Simulation summary

1. InTh in P4/mmm: r²SCAN volumetric mass density 9.91 g/cm³, energy above the convex hull of competing phases 79 meV/atom, crystal binding energy relative to isolated atoms 4.51 eV per atom, total DOS at the Fermi energy 1.00 per eV per atom
2. NiRb2C2 in P-3m1: HSE theoretical Eg 1.30 eV